Calculated properties

| crystal | space group | system | functional | result |
|---|---|---|---|---|
| Li2Zn2AsP | Cm | +2.4% uniaxial strain along [100] | r2SCAN | ΔE vs. the undeformed cell 2.950 meV atom⁻¹; uniaxial stress (tension positive) 2.463 GPa |
| InAl2N3 | No. 164 | under uniaxial strain of +1% in the [1-100] direction | rMS-RPBEl | ΔE vs. the undeformed cell 0.976 meV atom⁻¹; uniaxial stress (tension positive) 3.454 GPa |
| scheelite scandium vanadate | - | (001) plane strained biaxially by +1.5%, remaining dimensions unchanged | r2SCAN | ΔE vs. the undeformed cell 6.387 meV atom⁻¹; average in-plane stress (σxx + σyy)/2 (tensile > 0) 6.285 GPa |
| CaMgPH | R-3m | -1% biaxial strain in the (11-20) plane | r2SCAN | ΔE vs. the undeformed cell 1.306 meV atom⁻¹; average in-plane stress (σxx + σyy)/2 (tensile > 0) -1.147 GPa |
| GaAl3As2Sb2 | No. 156 | [0001]–[11-20] shear strain: +3.38% | PET-OMat-S (machine-learned potential) | ΔE vs. the undeformed cell 2.512 meV atom⁻¹; τ 0.887 GPa |
| B2NP | No. 122 | -3.6% biaxial strain parallel to (001) | r2SCAN | ΔE vs. the undeformed cell 43.07 meV atom⁻¹; average in-plane stress (σxx + σyy)/2 (tensile > 0) -23.24 GPa |
| SrCu2O2 | No. 141 | under uniaxial strain of +2% in the [001] direction | r²SCAN+D4 | ΔE vs. the undeformed cell 2.455 meV atom⁻¹; uniaxial stress (tension positive) 2.704 GPa |
| 10H-silicon carbide | No. 156 | uniaxially strained by +1% along [0001], zero transverse strain | LDA | ΔE vs. the undeformed cell 1.745 meV atom⁻¹; uniaxial stress (tension positive) 5.497 GPa |
| fcc aluminum | - | uniaxially strained by -3.6% along [111], zero transverse strain | PET-OMat-S (machine-learned potential) | ΔE vs. the undeformed cell 8.619 meV atom⁻¹; uniaxial stress (tension positive) -4.916 GPa |
| Zr4CdGa | No. 97 | under uniaxial strain of +2% in the [110] direction | MACE-MPA-0 (machine-learned potential) | ΔE vs. the undeformed cell 1.836 meV atom⁻¹; uniaxial stress (tension positive) 1.359 GPa |
| Nb5Mo3 | No. 123 | -2% biaxial strain parallel to (100) | SevenNet-l3i5 (machine-learned potential) | ΔE vs. the undeformed cell 9.052 meV atom⁻¹; average in-plane stress (σxx + σyy)/2 (tensile > 0) -4.096 GPa |
| trigonal silver dicyanamide (AgC2N3) | - | under uniaxial strain of +2% in the [1-100] direction | r2SCAN | ΔE vs. the undeformed cell 0.161 meV atom⁻¹; uniaxial stress (tension positive) 0.176 GPa |
| Be4Si3CN8 | No. 5 | under uniaxial strain of -3.6% in the [001] direction | PBEsol | ΔE vs. the undeformed cell 16.77 meV atom⁻¹; uniaxial stress (tension positive) -18.91 GPa |
| ordered Mg0.75Zn0.25O | No. 65 | (001) plane strained biaxially by +3.6%, remaining dimensions unchanged | MS1 | ΔE vs. the undeformed cell 29.45 meV atom⁻¹; average in-plane stress (σxx + σyy)/2 (tensile > 0) 12.74 GPa |
| CuF3 | P6322 | -1% biaxial strain in the (10-10) plane | BLYP+D3(BJ) | ΔE vs. the undeformed cell 0.861 meV atom⁻¹; average in-plane stress (σxx + σyy)/2 (tensile > 0) -1.240 GPa |
| Li3YSc2S3Te3 | No. 157 | (10-10) plane strained biaxially by +1.6%, remaining dimensions unchanged | r2SCAN | ΔE vs. the undeformed cell 3.892 meV atom⁻¹; average in-plane stress (σxx + σyy)/2 (tensile > 0) 1.520 GPa |